{"formula": "MnPt8", "sg": "I4/mmm", "xc": "r2SCAN meta-GGA", "Mn-site μ_spin magnitude (incl. SOC) [Bohr magnetons]": 4.03, "Pt-site μ_spin magnitude (incl. SOC) [Bohr magnetons]": 0.13, "total spin magnetic moment with spin-orbit coupling [μB per formula unit]": 5.07}
{"formula": "PdSn5As4", "sg": "I4/mmm", "xc": "HSE06 hybrid DFT", "calculated band gap with SOC [eV]": 0.00}
{"formula": "Tl4Au6S5", "sg": "No. 157", "xc": "r2SCAN+rVV10", "calculated bandgap [eV]": 0.97}
{"formula": "Rb5YbO4", "sg": "No. 59", "xc": "r2SCAN meta-GGA", "E_form [eV atom⁻¹]": -1.71}
{"formula": "BaAsSe2F", "sg": "P-1", "xc": "r2SCAN+rVV10", "C11 [GPa]": 67.5, "C12 [GPa]": 10.5, "C13 [GPa]": 16.4, "C22 [GPa]": 51.3, "C23 [GPa]": 17.0, "C33 [GPa]": 32.8}
{"formula": "Cs4Rb2AuO", "sg": "Cm", "xc": "r2SCAN meta-GGA", "E_form [eV atom⁻¹]": -0.48}
{"formula": "Li4CoCrO6", "sg": "C2", "xc": "r2SCAN+U", "T_Curie [K]": 30, "T_MF [K]": 53, "paramagnetic Curie temperature θ_p [K]": 48, "spin-wave bandwidth [meV]": 35, "magnon stiffness constant D [meV Å²]": 21, "magnetic exchange stiffness (A_ex) [pJ/m]": 0.26}
{"formula": "Co3ZnIn2", "sg": "No. 123", "xc": "r2SCAN meta-GGA", "intraband plasma frequency [eV]": 3.09, "Fermi velocity v_F (rms) [×10⁵ m/s]": 4.07, "ρ_0λ product [×10⁻¹⁶ Ω m²]": 21.9, "minimum plasma frequency [eV]": 2.66, "maximum plasma energy ħω_p [eV]": 3.29, "best-axis ρλ [×10⁻¹⁶ Ω m²]": 19.0}
{"formula": "TiAl5", "sg": "No. 182", "xc": "r2SCAN meta-GGA", "volume per atom [Å³ per atom]": 16.0}
{"formula": "K2BaZn2O4", "sg": "No. 12", "xc": "r2SCAN meta-GGA", "b-axis hole effective mass [m₀]": 2.7, "hole eff. mass (12° from ab-plane normal) [m₀]": 3.2, "hole effective mass at 12° from the a axis [m₀]": 7.2}
{"formula": "SrCeS3", "sg": "No. 62", "xc": "r2SCAN meta-GGA", "minimum cerium–sulfur bond distance d_min [Å]": 2.70, "minimum strontium–sulfur bond distance d_min [Å]": 2.93}
{"formula": "SmNi2P2", "sg": "I4/mmm", "xc": "r2SCAN meta-GGA", "avg. Bader vol. (Sm) [Å3]": 16.4, "avg. Bader vol. (Ni) [Å3]": 11.4, "avg. Bader vol. (P) [Å3]": 16.3}
{"formula": "CsPtSn2", "sg": "Cmcm", "xc": "r2SCAN meta-GGA", "ε_2^inter(0.5 eV)": 26, "ε_2^inter(0.75 eV)": 15, "ε_2^inter(1 eV)": 16, "ε_2^inter(1.25 eV)": 16, "ε_2^inter(1.5 eV)": 14, "ε_2^inter(2 eV)": 14}
{"formula": "Y2HfPt9", "sg": "No. 123", "xc": "r2SCAN meta-GGA", "intraband plasma frequency [eV]": 4.01, "Fermi velocity v_F (rms) [×10⁵ m/s]": 4.42, "ρ_0λ product [×10⁻¹⁶ Ω m²]": 16.0, "minimum plasma frequency [eV]": 3.88, "maximum plasma energy ħω_p [eV]": 4.07, "best-axis ρλ [×10⁻¹⁶ Ω m²]": 15.0}
{"formula": "Li2FeV(PO4)2", "sg": "No. 11", "xc": "r2SCAN+U", "electron effective mass m* [m₀]": 17.00}
{"formula": "rhombohedral Pb3(PO4)2", "xc": "r2SCAN+rVV10", "VB1–VB2 splitting [eV]": 0.65}